Computed values

TaS₂ (tantalum disulfide), freestanding sheet
functional: LDA
electron work function: 5.11 eV